Relaxed structures from a DFT study of the ligand transfer O* + COCl2 → O-COCl* + Cl*, which hands Cl to a top Sn atom (originally bonded to 5 O) on bare rutile SnO2(110)

They can include metastable forms and reference structures, such as a clean host or a free molecule. Learned potentials proposed many of the starting structures, and made any amorphous part.

A slab (CCl2O97Sn48), relaxed in r2SCAN+rVV10 with the first 72 atoms held:
148
Lattice="11.7086 0 0 4.0184 10.9974 0 0 0 27.5" pbc="T T F"
O 7.163 0.916 6
O 9.784 2.749 6
O 12.405 4.582 6
O 3.318 6.415 6
O 5.939 8.248 6
O 8.56 10.081 6
Sn 5.852 0 7.164
Sn 8.473 1.833 7.164
Sn 11.095 3.666 7.164
Sn 13.716 5.498 7.164
Sn 4.628 7.331 7.164
Sn 7.25 9.164 7.164
O 9.682 0.104 7.285
O 4.644 1.728 7.286
O 12.303 1.937 7.285
O 7.265 3.561 7.286
O 3.216 3.77 7.285
O 9.886 5.394 7.286
O 5.837 5.603 7.285
O 12.507 7.226 7.286
O 8.458 7.436 7.285
O 3.42 9.059 7.286
O 11.079 9.269 7.285
O 6.041 10.892 7.286
Sn 11.706 0 7.57
Sn 2.619 1.833 7.57
Sn 5.24 3.666 7.57
Sn 7.861 5.498 7.57
Sn 10.482 7.331 7.57
Sn 13.104 9.164 7.57
O 7.163 0.916 8.616
O 9.784 2.749 8.616
O 12.405 4.582 8.616
O 3.318 6.415 8.616
O 5.939 8.248 8.616
O 8.56 10.08 8.616
O 11.706 0 9.556
O 2.619 1.833 9.556
O 5.24 3.666 9.556
O 7.861 5.499 9.556
O 10.482 7.332 9.556
O 13.103 9.165 9.556
Sn 7.163 0.916 10.634
Sn 9.784 2.749 10.634
Sn 12.405 4.582 10.634
Sn 3.317 6.415 10.634
Sn 5.939 8.248 10.634
Sn 8.56 10.081 10.634
O 9.226 0.756 10.745
O 5.099 1.077 10.744
O 11.847 2.589 10.745
O 7.72 2.91 10.744
O 2.76 4.421 10.745
O 10.341 4.743 10.744
O 5.381 6.254 10.745
O 12.962 6.576 10.744
O 8.002 8.087 10.745
O 3.875 8.409 10.744
O 10.623 9.92 10.745
O 6.496 10.242 10.744
Sn 1.308 0.916 10.898
Sn 3.929 2.749 10.898
Sn 6.551 4.582 10.898
Sn 9.172 6.415 10.898
Sn 11.793 8.248 10.898
Sn 14.414 10.081 10.898
O 11.706 0 12.166
O 2.619 1.833 12.166
O 5.24 3.666 12.166
O 7.861 5.498 12.166
O 10.482 7.331 12.166
O 13.104 9.164 12.166
O 7.148 0.874 12.722
O 9.797 2.792 12.722
O 3.272 6.417 12.722
O 5.983 8.247 12.722
O 12.388 4.607 12.754
O 8.577 10.057 12.753
Sn 8.473 1.833 13.942
Sn 4.628 7.332 13.941
O 9.655 0.17 14.091
O 4.681 1.674 14.142
O 12.265 1.992 14.141
O 7.291 3.496 14.091
Sn 11.112 3.675 14.061
O 3.177 3.824 14.141
Sn 13.7 5.485 14.061
O 5.784 5.651 14.091
O 3.472 9.012 14.091
Sn 7.264 9.178 14.061
O 6.079 10.839 14.142
Sn 9.852 10.988 14.061
O 9.917 5.357 14.216
Sn 7.835 5.481 14.191
O 12.531 7.185 14.216
Sn 10.482 7.332 14.248
O 8.434 7.478 14.216
Sn 13.129 9.183 14.191
O 11.048 9.306 14.216
Sn 0.004 0.004 14.252
Sn 2.619 1.833 14.254
Sn 5.234 3.662 14.252
O 7.197 0.93 15.313
O 9.749 2.736 15.312
O 3.342 6.443 15.312
O 5.914 8.22 15.312
O 12.403 4.585 15.432
O 8.562 10.078 15.433
O 7.732 5.409 16.186
O 13.232 9.255 16.187
O 2.618 1.833 16.261
O 5.245 3.669 16.27
O 15.72 10.994 16.27
O 10.482 7.332 16.402
Sn 7.171 0.919 17.296
Sn 9.774 2.747 17.295
Sn 3.323 6.423 17.296
Sn 5.933 8.241 17.295
Sn 9.016 6.307 17.438
Sn 11.948 8.357 17.439
O 5.181 1.052 17.516
O 11.764 2.614 17.517
O 2.765 4.509 17.517
Sn 12.408 4.578 17.532
O 10.306 4.721 17.46
O 12.995 6.601 17.46
O 7.969 8.062 17.46
O 10.659 9.943 17.461
Sn 8.557 10.085 17.534
O 6.491 10.155 17.516
O 9.188 0.806 17.613
O 7.758 2.86 17.613
O 5.347 6.308 17.613
O 3.909 8.355 17.613
Sn 1.313 0.92 17.701
Sn 3.925 2.746 17.701
Sn 6.498 4.545 17.752
Sn 14.467 10.118 17.752
O 7.884 5.515 18.831
O 13.081 9.149 18.831
O 0.026 0.02 18.917
O 2.619 1.833 18.86
O 5.212 3.646 18.917
O 10.479 7.326 19.185
Cl 12.297 4.735 19.904
Cl 8.665 9.928 19.905
C 10.474 7.306 20.368
O 10.467 7.29 21.508
